Calculated properties

| crystal | space group | system | theory | remark | largest atomic spin magnetic moment [μ_B] |
|---|---|---|---|---|---|
| H4FeMnO4 | P2/m, #10 | - | r2SCAN+rVV10 | not the ground state | 4.275 |
| PbSi2N4 | I-42d, #122 | point defect Ga_{Pb}, 1 in every 4 substituted | mBJ | - | 0.078 |